{"formula": "(100) CuGeP3Si surface", "sg": "Cm", "xc": "DFT-LDA", "γ_surf [J/m^2]": 1.11}
{"formula": "(111) GeIn5 surface", "sg": "Cmmm", "xc": "r²SCAN", "remark": "perhaps lowered by a distortion", "γ_surf [J/m^2]": 0.31}